## Hf diffusion along the (11-21)[1-100] symmetric tilt grain boundary in hcp Ru
GGA-PBEsol results
remark: the same calculation in r2SCAN missed its lab check
Hf_Ru–V_Ru pair migration barrier along [1-100]: 1.94 eV
Hf_Ru–V_Ru pair migration barrier along [11-2-6]: 1.98 eV